Calculated properties

Crystal & Space group & Method & Result \\
\hline
AgSi$_{3}$Y$_{2}$ & Fmmm & r2SCAN & permittivity at 633 nm (ε1) 3.5; permittivity at 633 nm (ε2) 22 \\
Nb$_{5}$Zn & P4/mmm & r2SCAN & width of hyperbolic range 0.00 eV; mean interband ε2 from 800 to 2500 nm 56 \\